Simulation summary

Formula; Symmetry; Method; Remark; Formation energy referenced to the P2/m phases of RbTlIn2I4 and RbTlIn2Cl4 [meV/atom]
RbTlIn2I3Cl; Pm; PET-MAD-S 1.6 (machine-learned potential); doubtful: the cell and its end members may not have kept one structure; 12.72